SnZnCu₂Se₂S₂ in Cmm2 was studied in GGA-PBEsol, where its density of states within about 0.4 eV of the Fermi energy equals 0.183 states/eV per atom, its Hill shear modulus equals 27.24 GPa, its isotropic Young's modulus in the Voigt–Reuss–Hill (VRH) scheme equals 72.65 GPa, its maximum zone-centre phonon frequency ω_max of the modelled cell equals 304.1 1/cm, its E_mix (ref. Cu₂ZnSnS₄ and Cu₂ZnSnSe₄, both P-42m) equals 6.418 meV atom⁻¹ and its VRH Poisson's ratio equals 0.334.

Within GGA-PBEsol, MgInGa4S8 in F-43m (-3% uniaxial strain along [111], other dimensions held) is found to have a density of states within about 0.4 eV of the Fermi energy of 0.171 states/eV per atom, a total energy per atom referenced to zero strain of 6.783 meV atom⁻¹ and a uniaxial tensile stress (negative in compression) of -3.717 GPa.

Within r²SCAN+D3(BJ)-ATM, TiMo2Zr6N3 in C2/m is found to have a density of states within about 0.4 eV of the Fermi energy of 0.658 states/eV per atom and an E_mix (ref. MoZr₂N and TiZr₂N, both Immm) of -18.68 meV atom⁻¹.

Sc₄YLa₃Sb₄ in I4mm (shear strain of +1.8% between the [001] and [100] directions) was studied in GGA-PBEsol, where its density of states within about 0.4 eV of the Fermi energy equals 1.167 states/eV per atom, its total energy per atom referenced to zero strain equals 0.810 meV atom⁻¹ and its stress in shear equals 0.519 GPa.

TaNbPt2Pd8 in C2/m (+4.5% uniaxial strain along [100]) was studied in mBEEF, where its density of states within about 0.4 eV of the Fermi energy equals 0.617 states/eV per atom.

Within r²SCAN, W₃Ta₂HfC₆ in P4/mmm (fixed HfTa₂Nb₃C₆ cell) is found to have a density of states within about 0.4 eV of the Fermi energy of 0.400 states/eV per atom.

TiMoCN in P-6 (on the lattice of ZrMoCN) was studied in HSE, where its density of states within about 0.4 eV of the Fermi energy equals 0.355 states/eV per atom.

Within rev-vdW-DF2, SnPtLa in P-6m2 is found to have a density of states within about 0.4 eV of the Fermi energy of 0.549 states/eV per atom.